Simulation summary

orthorhombic HfO2(100) on amorphous SiO2, interstitial O (charge -2; 4.1 Å into the amorphous SiO2 from the interface; nearest its centre are O at 0.0 Å, Si at 1.6 Å and Si at 1.7 Å) in a stack by PBEsol on HSE06 geometries (remark: atoms' shifts narrowly missed their lab check; one small model of the interface; atoms move off their sites) -> defect-induced initial-state O 1s binding-energy shift for one atom 2.8 Å from the defect center (3rd highest value among 3 site types at that distance) -2.01 eV, initial-state ΔBE(O 1s) due to the defect (single atom, 2nd highest ΔBE of 3 site types 2.8 Å from defect center) -1.52 eV, initial-state contribution to the defect-induced O 1s binding-energy shift ΔE_B of an individual atom 2.8 Å from the defect center (algebraically largest of 3 distinct shifts at that distance) -0.58 eV, initial-state Si 2p BE with the defect minus that without it, for one atom 3.2 Å from the defect center -1.52 eV, initial-state O 1s BE with the defect minus that without it, for one atom 3.5 Å from the defect center -0.51 eV, initial-state Si 2p BE with the defect minus that without it, for one atom 3.7 Å from the defect center -0.98 eV
orthorhombic-phase (100) Hf0.5Zr0.5O2 on top of a-SiO2, O vacancy (charge 0; 0.4 Å into the orthorhombic Hf0.5Zr0.5O2 from the interface; nearest its centre are Zr at 1.8 Å, Hf at 1.9 Å and O at 2.6 Å) in a stack by PBEsol on HSE06 geometries (remark: atoms' shifts narrowly missed their lab check; one small model of the interface; the alloy is an ordered stand-in) -> initial-state O 1s BE with the defect minus that without it, for one atom 3.1 Å from the defect center 0.07 eV, change in O 1s binding energy on introducing the defect (initial-state model, single atom, lower in value of 2 kinds of site 3.2 Å from the defect centre) -0.04 eV, defect-induced initial-state O 1s binding-energy shift for one atom 3.2 Å from the defect center (higher-valued of 2 site types at that distance) 0.06 eV, initial-state Zr 3d BE with the defect minus that without it, for one atom 3.4 Å from the defect center -0.05 eV, change in O 1s binding energy on introducing the defect (initial-state model, single atom, lower in value of 2 kinds of site 3.5 Å from the defect centre) -0.10 eV, defect-induced initial-state O 1s binding-energy shift for one atom 3.5 Å from the defect center (higher-valued of 2 site types at that distance) 0.06 eV